DFT results

S₂Se₄Sn₃ (P3m1), Br substituting for Se (Br_{Se}) (site 4 of 4), 1 in 16 by PBE+D3(BJ) (remark: doubtful) -> substitution energy -0.59 eV
LGSe (LiGaSe₂) (P-4m2), Na substituting for Li (Na_{Li}), 1 in 8 by PBEsol (remark: doubtful) -> substitution energy 0.59 eV
AsGa₆Sb₅ (Cm), Al substituting for Ga (Al_{Ga}) (site 6 of 6), 1 in 18 by PBEsol -> substitution energy 0.01 eV
Hf2ZrCN2 (P3m1), B substituting for C, 1 in 4 by PET-MAD-S 1.6 (machine-learned potential) -> substitution energy 0.98 eV
zinc-blende CdTe (F-43m), In substituting for Cd, 1 in 16 by SevenNet-l3i5 (machine-learned potential) -> substitution energy 0.26 eV
Sc6In2CN (Fm-3m), Ga substituting for In, 1 in 8 by PET-MAD-S 1.6 (machine-learned potential) -> substitution energy 0.04 eV
N₃NbZr₂ (P-3m1), C substituting for N (C_{N}) (next to 6 Zr), 1 in 12 by PBE -> substitution energy 1.42 eV
Al₅GaN₆ (P31m), Pb substituting for Al (Pb_{Al}) (site 1 of 2), 1 in 15 by r2SCAN (remark: doubtful: it includes the strain energy of another functional's geometry) -> substitution energy 7.15 eV
vanadium disilicide (VSi₂) (P3₁12), As substituting for Si (As_{Si}), 1 in 18 by LDA (remark: doubtful: it includes the strain energy of another functional's geometry) -> substitution energy 0.51 eV
Ga₃S₄Sb (I4/mmm), Mn substituting for Sb (Mn_{Sb}), 1 in 4 by PET-OMat-S (machine-learned potential) -> substitution energy -1.08 eV
LaYO3 (P-3m1), P substituting for O (next to 4 Y), 1 in 18 by r²SCAN+D3(BJ)-ATM (remark: doubtful: it includes the strain energy of another functional's geometry) -> substitution energy 7.65 eV
Si3C (R3m), Al substituting for Si (next to 3 C), 1 in 21 by rev-vdW-DF2 (remark: doubtful: it includes the strain energy of another functional's geometry) -> substitution energy -1.38 eV
Co₄La₃Sn₁₃ (Pm-3n), Al substituting for Sn (Al_{Sn}) (12-fold site), 1 in 26 by PBE (remark: doubtful: it includes the strain energy of another functional's geometry) -> substitution energy 0.32 eV
As₂Li₂Mg₃Se (P4/mmm), P substituting for Se (P_{Se}), 1 in 4 by PBEsol -> substitution energy 1.49 eV
AlBN₂, Zn replacing B in a sheet, 1 in 8 by PET-OMat-S (machine-learned potential) -> substitution energy 3.03 eV
cesium superoxide (CsO₂) (I4/mmm), N substituting for O (N_{O}), under -2% of biaxial strain in the (001) plane, 1 in 16 by r2SCAN -> substitution energy 1.14 eV
C₂NTa₆ (P312), Se substituting for C (Se_{C}) (site 1 of 2), 1 in 6 by PBE (remark: doubtful: it includes the strain energy of another functional's geometry) -> substitution energy 4.50 eV
L12 yttrium trialuminide (Pm-3m), Zn substituting for Al (Zn_{Al}), 1 in 24 by PET-MAD-S 1.6 (machine-learned potential) -> substitution energy 0.13 eV
Sn2GeSiO8 (Cmmm), Ga substituting for Ge, 1 in 4 by SevenNet-l3i5 (machine-learned potential) -> substitution energy -0.06 eV
GePb (P3m1), Sb substituting for Pb (Sb_{Pb}) (site 1 of 3), 1 in 12 by PET-OMat-S (machine-learned potential) -> substitution energy 0.40 eV
ordered Ga₀.₅Al₁.₅BN₃ (Cm), Pb substituting for Al (Pb_{Al}) (site 3 of 3), 1 in 9 by PET-OMat-S+D3(BJ) (machine-learned potential) -> substitution energy 6.94 eV
ordered Si₀.₅Ge₀.₃₇₅Sn₀.₁₂₅ (R3m), Bi substituting for Sn (Bi_{Sn}), 1 in 4 by r2SCAN (remark: doubtful: it includes the strain energy of another functional's geometry) -> substitution energy 1.23 eV
rock-salt titanium nitride (Fm-3m), C substituting for N (C_{N}), 1 in 16 by PW91 (remark: doubtful: it includes the strain energy of another functional's geometry) -> substitution energy 1.55 eV
delta-Al₃Pd₂ (P-3m1), Au substituting for Pd (Au_{Pd}), 1 in 12 by SevenNet-l3i5 (machine-learned potential) -> substitution energy 0.86 eV